Computed values

SrPbBr3Cl (Pmm2) was studied in r2SCAN, where its highest zone-center phonon frequency of the computed cell equals 173.5 cm-1. Within r2SCAN, SeTi (P-6m2, No. 187) is found to have a highest zone-center phonon frequency of the computed cell of 300.8 cm-1.